crystal; symmetry; case; theory; remark; result; lab value
CoSn2; Fm-3m; (001)-plane biaxial strain: -1%; PBEsol+DMFT; -; calculated band gap 0.0 eV; -
Mo2Al; P-3m1; -; HSEsol; -; "density of states within about 0.4 eV of the Fermi level 0.367 states/eV per atom; highest zone-centre vibration of the computed cell 379.1 cm⁻¹"; -
rock salt ScN; -; +3% strain applied along the [111] axis; PBEsol; -; "density of states within about 0.2 eV of the Fermi level 0.031 states/eV per atom; energy relative to the unstrained cell 12.35 meV/atom; uniaxial stress, positive in tension 12.08 GPa"; -
BaP4; P21/c; -; HSE06; -; volume 28 Å³ per atom; -
rhombohedral GeTe; -; at a pressure of 0.5 GPa; PBEsol; doubtful; lattice thermal conductivity across the c axis at 300 K 4.738 W/(m K); GeTe (R3m) at ambient pressure: thermal conductivity 5.9 W/(m K)
ilmenite NiTiO3; -; +4.5% strain applied along the [1-100] axis; PBEsol+SOC; not the ground state; "largest spin moment on one atom 1.515 μB; largest orbital moment on one atom, in size 0.153 μB"; unstrained NiTiO3 (ilmenite, R-3): ordered moment 2.25 μB (for Ni)
Zr2Sn2PtS10; P-3m1; -; rSCAN; -; hole mass (harmonic mean over directions) 1.949 m_e; -
NiAu3; P4/mmm; -; OFR2; -; density of states within about 0.2 eV of the Fermi level 0.611 states/eV per atom; -